DFT results

Formula & Space group & Functional & Remark & Onset of direct absorption at 1 per μm [eV] & Calculated onset above band gap [eV] & Onset of direct absorption at 10 per μm [eV] & Direct absorption at 589 nm [per μm] & Efficiency of an ideal solar cell 0.5 μm thick by direct absorption [%] \\
\hline
K2Rb2Sb2O5 & Cm, #8 & r2SCAN shifted to the HSE06 gap & - & 4.24 & 0.10 & 4.31 & 0.00 & 0.0 \\
CdSr2BaO4 & Cmcm, #63 & r2SCAN shifted to the HSE06 gap & - & 3.68 & 0.05 & 4.59 & 0.00 & 0.6 \\
bradaczekite (NaCu4As3O12) & - & r2SCAN shifted to the HSE06 gap & - & 3.93 & 0.08 & 4.21 & 0.00 & 0.1 \\
ThNF & R-3m, #166 & r2SCAN shifted to the HSE06 gap & - & 4.10 & 0.82 & 4.79 & 0.00 & 0.9 \\
K2TlCrCl6 & P21/c & r2SCAN+U+rVV10 shifted to the HSE06 gap & - & 3.40 & 0.02 & 3.42 & 0.00 & 1.5 \\
HgYRbS3 & Cmcm, #63 & r2SCAN+rVV10 shifted to the HSE06 gap & - & 3.01 & 0.05 & 3.87 & 0.00 & 4.4 \\
ZnAs2F8 & C2/c, #15 & r2SCAN+rVV10 shifted to the HSE06 gap & - & 6.56 & 0.13 & 6.81 & 0.00 & 0.0 \\
Ruddlesden–Popper TiLaNaO4 & - & r2SCAN shifted to the HSE06 gap & - & 4.42 & 0.17 & 5.48 & 0.00 & 0.0 \\
GaLiSeS & Cc, #9 & r2SCAN shifted to the HSE06 gap & - & 3.70 & 0.09 & 4.23 & 0.00 & 0.6 \\
VCdNaCl6 & P-31c, #163 & r2SCAN+U+rVV10 shifted to the HSE06 gap & - & 3.10 & 0.12 & 5.47 & 0.00 & 1.6 \\
NaSeO2Cl & P21/m & r2SCAN shifted to the HSE06 gap & - & 3.66 & 0.12 & 3.83 & 0.00 & 0.7 \\
Cs3SmP2S8 & P21/c & r2SCAN+rVV10 shifted to the HSE06 gap & 4f levels left out & 3.76 & 0.54 & 4.54 & 0.00 & 0.6 \\